Computed values

We ran scalar-relativistic LDA on a free pair of neutral chlorine and scandium atoms (lowest electronic state found, spin-unrestricted) (remark: unlike r2SCAN's) and found that its net number of unpaired electrons at 1 Å is 2, its net number of unpaired electrons at 1.2 Å is 0.00 and its net number of unpaired electrons at 2 Å is 0.00.